Computed values

| Crystal | Symmetry | Method | Modulus of rigidity [GPa] | Elastic modulus [GPa] |
|---|---|---|---|---|
| AgBaO6SbTi | F-43m | r2SCAN | 106 | 267 |